(101)-oriented CaNi₂Si₂ surface in #139, top layer half a layer of Ca, then Ni by r2SCAN → out-of-plane displacement of outer calcium atoms (positive away from the slab centre) -0.12 Å
(100)-oriented Cs₂AgSbCl₆ double perovskite surface, top layer half a layer of Cs₂Cl₂, then AgSbCl₄ by r²SCAN+rVV10 → out-of-plane displacement of outer chlorine atoms (positive away from the slab centre) 0.05 Å, out-of-plane displacement of outer cesium atoms (positive away from the slab centre) -0.36 Å
Y5Ru2 in C2/c, dilute Zn solute by r2SCAN (remark: it replaces Ru; with a chemical potential of -0.91 eV for the replaced atom) → solution energy referenced to the solute's elemental chemical potential -0.32 eV
hexagonal La₂O₃ in #164, O–Y defect pair (Oᵢ–Y_{La}) by PBE0 → pairing energy for Y_{La}× + Oᵢ× ⇌ (Y_{La}–Oᵢ)× (> 0 is attractive) 0.24 eV, pairing energy for Y_{La}× + Oᵢ′′ ⇌ (Y_{La}–Oᵢ)′′ (> 0 is attractive) 0.20 eV